Q: What does PBEsol give for a neutral N vacancy (next to 6 Hf) in Hf2TiCN2 (P3m1) (24-atom cell, from the pure elements)?
A: The E<sub>form</sub> is 3.67 eV.

Q: What does PBE+D3(BJ) give for the neutral In vacancy in trigonal Ga<sub>3</sub>InSe<sub>2</sub>S<sub>2</sub> (#156) (32-atom supercell, elemental reference states)?
A: The E<sub>form</sub> is 2.51 eV.